We ran r2SCAN on an In atom (bonded to 4 O and 1 H; to 5 O without the defect; 2.12 Å from the defect) at interstitial H (charge -1; as H on metal; nearest metals Zn at 1.6 Å, In at 2.1 Å, Zn at 2.1 Å, Ga at 3.0 Å and In at 3.2 Å) in low-density a-InGaZnO$_4$ model with ρ = 4.75 g·cm⁻³ (remark: such values missed their lab check, which had only other elements; a learned potential made the glass; usually not the lowest form at this charge) and found that its quadrupole coupling C_Q of ¹¹⁵In is -160 MHz and its field-gradient asymmetry η is 0.85.